Computed values

| Compound | Space group | Case | Functional | Result |
|---|---|---|---|---|
| Ho2SbTe | P-6m2 | - | r2SCAN | ΔEf -1.43 eV/atom |
| CsLu3O5 | Pmmm, #47 | - | HSE06 | theoretical bandgap 5.42 eV |
| Co3MnY2 | C2/c, #15 | - | r2SCAN | V/N 16.2 Å3/atom |
| MoTe4W | Pmma, #51 | compare: mixture | LDA | V_LDA 24.05 Å3/atom; LDA-calculated formation enthalpy ΔHf at 0 K -0.194 eV/atom |
| Li2Fe3F8 | P-1 | - | r2SCAN+U | ΔEf -2.71 eV/atom |
| MnOs4TaTi2 | I4/mmm, #139 | - | r2SCAN | crystal density 15.39 g/cm³; decomposition energy ΔEd (compound minus competing phases) -1 meV per atom; atomization energy per atom 7.18 eV/atom; electronic density of states at the Fermi level N(EF) 0.23 per eV per atom |
| F8FeGe | C2/m, #12 | - | r2SCAN+U | ΔEf -2.30 eV/atom |
| Cl3FeLi | Fddd, #70 | - | r2SCAN+rVV10 | crystal density 2.90 g/cm³; decomposition energy ΔEd (compound minus competing phases) 11 meV per atom; atomization energy per atom 3.62 eV/atom |
| Cl5FeRb3 | I422, #97 | - | r2SCAN+U+rVV10 | V/N 29.6 Å3/atom |
| A15 AuZr3 | Pm-3n, #223 | - | r2SCAN | bulk modulus 124 GPa |
| As2Be2KNi4 | I4/mmm, #139 | - | r2SCAN | crystal density 5.57 g/cm³; decomposition energy ΔEd (compound minus competing phases) 71 meV per atom; atomization energy per atom 4.03 eV/atom; electronic density of states at the Fermi level N(EF) 0.70 per eV per atom |
| calcium nitride fluoride (Ca2NF) | R-3m, #166 | - | HSE06 | theoretical bandgap 3.10 eV |